clean W(110) surface, reaction Hf(MeCp)2Me2 → Hf(MeCp)Me2* + MeCp* (Hf(MeCp)2Me2 = dimethylbis(methylcyclopentadienyl)hafnium) at a full inhibitor layer of acetic acid (bound by AcOH → C2H3O2* + ½ H2; 7.4 per nm²), less one molecule per cell,, 10 Pa gas pressure, 1.48 nm² cell by transition-state theory on r2SCAN+rVV10 (remark: not checked against measurements; a surface atom is drawn up, over an unknown barrier; from a constrained structure, not a true saddle; its electronic state is in doubt; the inhibitors move aside, over an unknown barrier; with estimated vibrations) → log10 of the prefactor of the reaction from the adsorbed state in s⁻¹ (250 °C) 11.3, log10 of the rate constant of the reaction from the adsorbed state in s⁻¹ (250 °C) -50.5